{"compound": "AuCuV2", "space_group": "#99", "method": "WC", "calculated bandgap [eV]": 0.00}
{"compound": "PtS3Se3Zr2", "space_group": "#156", "method": "MACE-MPA-0+D3(BJ) (machine-learned potential)", "remark": "without LO-TO splitting", "ω_max(Γ) [1/cm]": 302}
{"compound": "BaCa2O6Se", "space_group": "#148", "system": "-2% biaxial strain parallel to (0001)", "method": "r²SCAN", "static dielectric constant": 12.7}
{"compound": "AsBi2SbSe2Te4", "space_group": "#6", "method": "HSE06+D3(BJ)", "formation energy [eV atom⁻¹]": -0.21}